At the a collision-limit estimate on r²SCAN-D4//PBE0-D3(BJ) with Lindemann falloff level, the gas-phase reaction Ni(Me-amd)2 → Ni(CH3NCNCH3)(Me-amd) + CH3 (Me-amd: N,N'-dimethylacetamidinate) (remark: not checked against measurements) shows a log10 of an upper bound on the rate constant in s⁻¹ (300 °C, in 100 Pa of N2) of -7.1. According to a collision-limit estimate on r²SCAN-D4//PBE0-D3(BJ) with Lindemann falloff, the gas-phase reaction CH3C(CH3)NC(CH3)O → CH3C(CH3)N + CH3CO (remark: not checked against measurements) has a log10 of an upper bound on the rate constant in s⁻¹ (300 °C, in 100 Pa of N2) of -8.3.